{"compound": "BIn4", "space_group": "#10", "method": "DFT-r2SCAN", "volume [Å3/atom]": 23.0}